Computed values

1. ZrNb2C2 (R-3m): LDA (remark: doubtful: it includes the strain energy of another functional's geometry) heat of formation -0.72 eV per atom
2. hexagonal RbBrF<sub>2</sub> (P6<sub>3</sub>/mmc): PBE0-1/3+SOC calculated direct gap E<sub>g</sub>,dir 6.083 eV
3. monoclinic Ca<sub>4</sub>PBiCl<sub>2</sub> (P2/m): PBEsol K<sub>0</sub> 32 GPa
4. rhombohedral ordered InAs<sub>0.4</sub>P<sub>0.6</sub> (R3m): PBEsol average volume per atom 26.5 A^3/atom
5. rhombohedral B<sub>2</sub>AsSb (R3m), +3% uniaxial strain along [1-100]: SOGGA calculated band gap E<sub>g</sub> 0.31 eV
6. tetragonal Sn<sub>3</sub>NiBa (I4mm), -2% biaxial strain in the (001) plane: PBEsol average volume per atom 24.2 A^3/atom
7. tetragonal Ni<sub>2</sub>ReTi<sub>3</sub> (P4/mmm): PET-OMat-S (machine-learned potential) min. optical phonon freq. at Γ (imag. as negative) 92.23 cm^-1
8. tetragonal CuRuAlCo (I4/mmm): r2SCAN average volume per atom 12.5 A^3/atom
9. hexagonal ZnMg<sub>5</sub>O<sub>6</sub> (P-6m2), at 4 GPa: r2SCAN relative volume variation -2.593 %
10. tetragonal TiNb<sub>2</sub>Mg (P4/mmm): r2SCAN (remark: without LO-TO splitting) highest Γ-point phonon frequency 242 cm^-1
11. rhombohedral B<sub>5</sub>Bi<sub>2</sub>As<sub>2</sub>Sb (R3m): revTPSS average volume per atom 17.2 A^3/atom
12. orthorhombic Ga<sub>2</sub>AgCuPt<sub>4</sub> (Cmmm): r2SCAN+D3(BJ)-ATM (remark: doubtful: the cell and its end members may not have kept one structure) mixing energy relative to Pt<sub>2</sub>CuGa and Pt<sub>2</sub>AgGa in the I4/mmm structure 11.83 meV per atom